1. Si21.4B10.5Zr3.2O64.9 glass: r²SCAN+rVV10 (remark: a learned potential made the glass; this method failed its lab check; its conductivities tend to be low) Allen-Feldman thermal conductivity (600 K) 0.856 W/(m K)
2. Zn25.1Sn13.4Mg4.8O56.7 glass: r²SCAN+rVV10 (remark: a learned potential made the glass; this method failed its lab check; its conductivities tend to be low) Allen-Feldman thermal conductivity (100 K) 0.459 W/(m K), Allen-Feldman thermal conductivity (150 K) 0.603 W/(m K), Allen-Feldman thermal conductivity (200 K) 0.702 W/(m K), Allen-Feldman thermal conductivity (250 K) 0.770 W/(m K), Allen-Feldman thermal conductivity (400 K) 0.873 W/(m K), Allen-Feldman thermal conductivity (500 K) 0.904 W/(m K)
3. amorphous Ge28Se49S23: r²SCAN+rVV10 (remark: a learned potential made the glass; this method failed its lab check; its conductivities tend to be low) Allen-Feldman thermal conductivity (100 K) 0.126 W/(m K), Allen-Feldman thermal conductivity (150 K) 0.135 W/(m K), Allen-Feldman thermal conductivity (200 K) 0.140 W/(m K), Allen-Feldman thermal conductivity (250 K) 0.142 W/(m K), Allen-Feldman thermal conductivity (400 K) 0.145 W/(m K), Allen-Feldman thermal conductivity (500 K) 0.146 W/(m K)
4. amorphous Sn65In24Zn11 oxide: r²SCAN+rVV10 (remark: a learned potential made the glass; this method failed its lab check; its conductivities tend to be low) Allen-Feldman thermal conductivity (600 K) 0.912 W/(m K)
5. Nb13.3Ta9.7Hf6.5O70.5 glass: r²SCAN+rVV10 (remark: a learned potential made the glass; this method failed its lab check; its conductivities tend to be low) Allen-Feldman thermal conductivity (100 K) 0.341 W/(m K), Allen-Feldman thermal conductivity (150 K) 0.458 W/(m K), Allen-Feldman thermal conductivity (200 K) 0.544 W/(m K), Allen-Feldman thermal conductivity (250 K) 0.608 W/(m K), Allen-Feldman thermal conductivity (400 K) 0.719 W/(m K), Allen-Feldman thermal conductivity (500 K) 0.756 W/(m K)
6. AgSe3 glass: r²SCAN+rVV10 (remark: a learned potential made the glass; this method failed its lab check; its conductivities tend to be low) Allen-Feldman thermal conductivity (600 K) 0.194 W/(m K)
7. Hf29.3Te4O66.7 glass: r²SCAN+rVV10 (remark: a learned potential made the glass; this method failed its lab check; its conductivities tend to be low) Allen-Feldman thermal conductivity (100 K) 0.384 W/(m K), Allen-Feldman thermal conductivity (150 K) 0.528 W/(m K), Allen-Feldman thermal conductivity (200 K) 0.639 W/(m K), Allen-Feldman thermal conductivity (250 K) 0.720 W/(m K), Allen-Feldman thermal conductivity (400 K) 0.854 W/(m K), Allen-Feldman thermal conductivity (500 K) 0.895 W/(m K)
8. La27.6Sr15.5O56.9 glass: r²SCAN+rVV10 (remark: a learned potential made the glass; this method failed its lab check; its conductivities tend to be low) Allen-Feldman thermal conductivity (100 K) 0.441 W/(m K), Allen-Feldman thermal conductivity (150 K) 0.553 W/(m K), Allen-Feldman thermal conductivity (200 K) 0.618 W/(m K), Allen-Feldman thermal conductivity (250 K) 0.658 W/(m K), Allen-Feldman thermal conductivity (400 K) 0.711 W/(m K), Allen-Feldman thermal conductivity (500 K) 0.726 W/(m K)
9. SiSe glass (atomic ratio Si:Se = 46:54): r²SCAN+rVV10 (remark: a learned potential made the glass; this method failed its lab check; its conductivities tend to be low) Allen-Feldman thermal conductivity (600 K) 0.201 W/(m K)
10. amorphous Al72Si18Ca10 oxide: r²SCAN+rVV10 (remark: a learned potential made the glass; this method failed its lab check; its conductivities tend to be low) Allen-Feldman thermal conductivity (600 K) 1.50 W/(m K)
11. Si19.7Al11.3Zr4.2O64.8 glass: r²SCAN+rVV10 (remark: a learned potential made the glass; this method failed its lab check; its conductivities tend to be low) Allen-Feldman thermal conductivity (600 K) 1.07 W/(m K)
12. amorphous Si59Ca18P17Al6 oxide: r²SCAN+rVV10 (remark: a learned potential made the glass; this method failed its lab check; its conductivities tend to be low) Allen-Feldman thermal conductivity (100 K) 0.410 W/(m K), Allen-Feldman thermal conductivity (150 K) 0.555 W/(m K), Allen-Feldman thermal conductivity (200 K) 0.655 W/(m K), Allen-Feldman thermal conductivity (250 K) 0.726 W/(m K), Allen-Feldman thermal conductivity (400 K) 0.855 W/(m K), Allen-Feldman thermal conductivity (500 K) 0.903 W/(m K)
13. SiB:H glass (62 at.% Si, 16 at.% B and 22 at.% H, 1.981 g/cm3): r²SCAN+rVV10 (remark: a learned potential made the glass; this method failed its lab check; its conductivities tend to be low) Allen-Feldman thermal conductivity (600 K) 0.602 W/(m K)
14. GeAsTeSe glass (atomic ratio Ge:As:Te:Se = 21:28:29:22): r²SCAN+rVV10 (remark: a learned potential made the glass; this method failed its lab check; its conductivities tend to be low) Allen-Feldman thermal conductivity (100 K) 0.127 W/(m K), Allen-Feldman thermal conductivity (150 K) 0.133 W/(m K), Allen-Feldman thermal conductivity (200 K) 0.136 W/(m K), Allen-Feldman thermal conductivity (250 K) 0.137 W/(m K), Allen-Feldman thermal conductivity (400 K) 0.139 W/(m K), Allen-Feldman thermal conductivity (500 K) 0.139 W/(m K)
15. La34Al6O60 glass: r²SCAN+rVV10 (remark: a learned potential made the glass; this method failed its lab check; its conductivities tend to be low) Allen-Feldman thermal conductivity (100 K) 0.424 W/(m K), Allen-Feldman thermal conductivity (150 K) 0.549 W/(m K), Allen-Feldman thermal conductivity (200 K) 0.627 W/(m K), Allen-Feldman thermal conductivity (250 K) 0.676 W/(m K), Allen-Feldman thermal conductivity (400 K) 0.745 W/(m K), Allen-Feldman thermal conductivity (500 K) 0.765 W/(m K)
16. Al34.7Hf7.1O41.9N16.3 glass: r²SCAN+rVV10 (remark: a learned potential made the glass; this method failed its lab check; its conductivities tend to be low) Allen-Feldman thermal conductivity (600 K) 1.44 W/(m K)
17. BC:H glass (40 at.% B, 55 at.% C and 5 at.% H, 2.944 g/cm3): r²SCAN+rVV10 (remark: a learned potential made the glass; the glass is under strong stress; this method failed its lab check; its conductivities tend to be low) Allen-Feldman thermal conductivity (600 K) 2.96 W/(m K)
18. GeSeS glass (atomic ratio Ge:Se:S = 23:46:31): r²SCAN+rVV10 (remark: a learned potential made the glass; this method failed its lab check; its conductivities tend to be low) Allen-Feldman thermal conductivity (600 K) 0.140 W/(m K)
19. Si24.1Ba5.7Al3.5P2.1O64.5 glass: r²SCAN+rVV10 (remark: a learned potential made the glass; this method failed its lab check; its conductivities tend to be low) Allen-Feldman thermal conductivity (600 K) 0.872 W/(m K)
20. amorphous Si oxynitride with 14% N: r²SCAN+rVV10 (remark: a learned potential made the glass; the cells have voids; this method failed its lab check; its conductivities tend to be low) Allen-Feldman thermal conductivity (100 K) 0.449 W/(m K), Allen-Feldman thermal conductivity (150 K) 0.651 W/(m K), Allen-Feldman thermal conductivity (200 K) 0.796 W/(m K), Allen-Feldman thermal conductivity (250 K) 0.902 W/(m K), Allen-Feldman thermal conductivity (400 K) 1.09 W/(m K), Allen-Feldman thermal conductivity (500 K) 1.16 W/(m K)
21. Hf19.4Y11.8Ta3.5O65.3 glass: r²SCAN+rVV10 (remark: a learned potential made the glass; this method failed its lab check; its conductivities tend to be low) Allen-Feldman thermal conductivity (600 K) 0.973 W/(m K)
22. Hf25.9Sr11.1O63 glass: r²SCAN+rVV10 (remark: a learned potential made the glass; this method failed its lab check; its conductivities tend to be low) Allen-Feldman thermal conductivity (100 K) 0.382 W/(m K), Allen-Feldman thermal conductivity (150 K) 0.507 W/(m K), Allen-Feldman thermal conductivity (200 K) 0.599 W/(m K), Allen-Feldman thermal conductivity (250 K) 0.664 W/(m K), Allen-Feldman thermal conductivity (400 K) 0.766 W/(m K), Allen-Feldman thermal conductivity (500 K) 0.797 W/(m K)
23. SiSbTeSe glass (atomic ratio Si:Sb:Te:Se = 13:20:35:32): r²SCAN+rVV10 (remark: a learned potential made the glass; this method failed its lab check; its conductivities tend to be low) Allen-Feldman thermal conductivity (100 K) 0.123 W/(m K), Allen-Feldman thermal conductivity (150 K) 0.128 W/(m K), Allen-Feldman thermal conductivity (200 K) 0.130 W/(m K), Allen-Feldman thermal conductivity (250 K) 0.131 W/(m K), Allen-Feldman thermal conductivity (400 K) 0.133 W/(m K), Allen-Feldman thermal conductivity (500 K) 0.133 W/(m K)
24. amorphous Si71P15Al14 oxide: r²SCAN+rVV10 (remark: a learned potential made the glass; the cells have voids; this method failed its lab check; its conductivities tend to be low) Allen-Feldman thermal conductivity (600 K) 1.11 W/(m K)